HSE gives O interstitial defect in a low-density amorphous InGaZnO4 network (5.53 g cm⁻³) (at a site where it rests at charge 0 as a peroxide ion, with O bonded to Ga at 1.86 Å, and O bonded to Zn at 2.12 Å, Zn at 2.14 Å, In at 2.22 Å, Fermi level at the conduction band minimum, against ½O2) (remark: a learned potential made the glass; not checked against measurements, and a related check on crystals missed; one site in one model) a defect formation energy, q = 0 of 0.73 eV and a defect formation energy, q = -2 of -0.60 eV.